| formula | symmetry | system | experiment | method | remark | result |
|---|---|---|---|---|---|---|
| rhombohedral O3 Os1 Tl1(11-20) slab | R-3 | 10.7 Å thick layer | - | HSE06 | doubtful: the gap is so narrow that the bands may be crossed or inverted | calculated smallest direct gap 0.115 eV |
| SrTa2O6 | C2/m | (010) surface, 7.7 Å film | bulk SrTa2O6 (orthorhombic, Pnma): band gap 4.4 eV | HSE06 | - | calculated smallest direct gap 5.329 eV |
| rhombohedral Cs1 O1 Rb1(11-20) slab | R3m | 8.2 Å thick layer | - | HSE06 | - | calculated smallest direct gap 1.458 eV |
| Al6AsSb5 | C2 | (100) surface, 12.9 Å film | - | TPSS | - | calculated smallest direct gap 0.785 eV |
| trigonal Mg1 N2 Zn2(11-20) slab | P-3m1 | 9.9 Å thick layer | - | HSE06 | - | calculated smallest direct gap 1.468 eV |
| α-PbO2(010) slab | Pbcn | 8.9 Å thick layer | - | HSE12s | - | calculated smallest direct gap 1.503 eV |
| trigonal Pb1 Se1 Te1 Zn1 | P3m1 | free-standing 2D crystal, 1-layer slab | - | HSE06+D3 | - | calculated smallest direct gap 1.957 eV; reciprocal of the direction-averaged inverse hole effective mass 0.201 m₀ |
| ZnSiO3 | Pnc2 | (010) surface, 10.8 Å film | - | HISS | - | calculated smallest direct gap 5.737 eV |
| CsSbF4 | C2 | - | - | HSE06 | - | calculated smallest direct gap 5.709 eV |
| orthorhombic Cd3 S3 Se2 Zn2(100) slab | Imm2 | 8.1 Å thick layer | - | HSE06 | - | calculated smallest direct gap 2.503 eV |
| Li2BrI | I-42d | (110) surface, 10.7 Å film | - | r2SCAN | - | calculated smallest direct gap 5.213 eV |
| Cd1 Sb2 Si1 | - | (110)-oriented film, thickness: approx. 9 Å, indexing: ordered cell, substitution: As for outermost Sb | - | r2SCAN | - | calculated smallest direct gap 0.652 eV |
| Pb2OF2 | P42/nmc | - | - | r2SCAN+rVV10 | - | calculated smallest direct gap 3.456 eV |
| Na2TiO3 | C2/c | (001) surface, 7.5 Å film | - | PBEsol | - | calculated smallest direct gap 3.506 eV |
| monoclinic As1 Cl1 Se1 | P2_1/m | - | - | GW (G₀W₀@PBEsol) | - | calculated smallest direct gap 1.557 eV |
| Cs2GeBr6 | Fm-3m | (110) surface, 15.1 Å film | - | vdW-DF3-opt1 | - | calculated smallest direct gap 1.053 eV |